In2Ga2PSb3 (P3m1), at 6 GPa by OFR2 → volume 26.5 Å³/atom
Sc2Te2Se (Immm) by MS-PBEl → density of states within about 0.2 eV of the Fermi level 0.024 states/eV per atom
RbMgCuTe2 (I-4m2) by DFT-HSE06 → volume 30.5 Å³/atom
Cu1 Hg1 S1 Se1 (P3m1, no. 156) by DFT-r2SCAN → theoretical band gap 0.00 eV
Y2FeCoGe4 (C2) by DFT-r2SCAN → density of states within about 0.4 eV of the Fermi level 0.680 states/eV per atom
Co1 Ge4 Hf4 Ni3 (I-42m, no. 121), +2% biaxial strain in (001), no Poisson relaxation by GAM → density of states within about 0.4 eV of the Fermi level 0.652 states/eV per atom
C2H2N2S (Pnma, no. 62) by B3PW91 → theoretical band gap 3.56 eV
B1 Ni6 Ti2 (Fm-3m, no. 225) by DFT-r2SCAN → volume 11.1 Å³/atom
Sr3Rh7Cu2 (R-3m), at 10 GPa by optB88-vdW → theoretical band gap 0.00 eV
ordered In0.5Ga0.5P (P3m1, no. 156) by WC → theoretical smallest direct gap 0.600 eV; vs measured: In0.5Ga0.5P (alloy, F-43m): band gap = 1.9 eV (298 K, direct, disordered, lattice-matched to GaAs, spectroscopic ellipsometry)
Ti2NiZn5 (I4/mmm) by DFT-r2SCAN → lattice constant a 3.874 Å, lattice constant c 14.78 Å, density 7.207 g/cm³, mean distance to the nearest neighbour 2.610 Å, shortest distance from Zn to its first shell of neighbours 2.577 Å, longest distance from Zn to its first shell of neighbours 2.855 Å
Fe1 Nb3 Ru2 Ti6 (Cmmm, no. 65) by MS1 → density of states within about 0.4 eV of the Fermi level 0.814 states/eV per atom